Computed values

GGA-PBEsol predicts that tetragonal Ti₅Mn₄Co in P4/mmm has a net magnetization of 0.18 Bohr magnetons per atom.